Crystal & Symmetry & Case & Theory & Remark & Result \\
\hline
MgSb4 & P2_1/c & - & GGA-PBEsol & - & θ_D from the mean sound velocity 180.7 K \\
ZrLa & Pm-3m & - & HSEsol & doubtful & density of states within about 0.2 eV of the Fermi energy 0.996 states/eV per atom; mean Fermi velocity ⟨v_F⟩ 3.783 10⁵ m/s \\
Co6Hf4InMg3 & Pm & - & HISS & - & computed electronic band gap 0.00 eV \\
GaVO4 (gallium orthovanadate) & P1 & - & SOGGA & - & m_h* (harmonic average over directions) 4.071 m₀ \\
CaC4O4 (calcium squarate) & I4_1/amd & +0.8% uniaxial strain along [100] & GGA-PBEsol & doubtful & m_h* (harmonic average over directions) 2.870 m₀ \\
Nb2Sn3S10 & C2/m & - & r²SCAN & - & computed minimum direct energy gap 0.325 eV \\
TiSeO & P3_1 & on the lattice of GeSeO & DD-r2SCANH & - & computed minimum direct energy gap 2.380 eV \\
FeZrSi & P4/nmm & - & GGA-PBEsol & - & min. optical phonon freq. at Γ (imag. as negative) 127.6 1/cm \\
SrRuFeP2 & I-4m2 & - & GGA-PBEsol & - & enthalpy of formation -0.90 eV/atom \\
Zn5Zr4Hf & P4/mmm & - & PET-OMat-S (machine-learned potential) & without LO-TO splitting & highest optical phonon frequency at Γ 191 1/cm \\
VNbTa2O10 & Cm & - & GGA-PBEsol & - & lattice parameter a 7.622 Å; lattice constant b 7.533 Å; lattice parameter c 6.788 Å; mass per unit volume 5.979 g/cm³; mean nearest-neighbour (NN) spacing 1.859 Å; conventional-cell β 108.4 ° \\
Ag3CuZn & Cm & on the lattice of ZnAuAg3 & r²SCAN & - & density of states within about 0.4 eV of the Fermi energy 0.274 states/eV per atom \\